formula; symmetry; theory; ratio of absorption cross-section to particle volume for a small sphere suspended in water at wavelengths of 400 to 700 nm [μm²/μm³]; ratio of absorption cross-section to particle volume for a small sphere suspended in water at wavelengths of 700 to 1350 nm [μm²/μm³]
CoIrAl2; No. 225; r²SCAN; 18; 6.0